Calculated properties

Compound, Symmetry, Theory, Shear modulus [GPa], Tensile modulus [GPa]
BaSnZr, P4/nmm, r2SCAN+rVV10, 17, 44
Al2MgN4Si, Pmn21, r2SCAN+rVV10, 122, 305
Be3Ir5Si2, P212121, r2SCAN, 111, 290
Cd2N3Sb, Cmc21, r2SCAN+rVV10, 42, 112